First-principles data

a-HfO₂ with an OH site density of 6.7 sites/nm², reaction Hf(NMe2)4 → HfC8H24N4(H)* (in which the surface's O-H bond parts, with what it took from the surface in brackets; Hf(NMe2)4 = tetrakis(dimethylamido)hafnium) at a full inhibitor layer of 1,2-ethanedithiol (bound by ethanedithiol + OH* → C2H5S2* + H2O; 3.3 per nm²), 1.19 nm² supercell | optB88-vdW//r2SCAN+rVV10 (remark: not checked against measurements; one patch of a glass that a learned potential made; other bonds change too) | E(adsorbed products) − E(separated reactants) -1.50 eV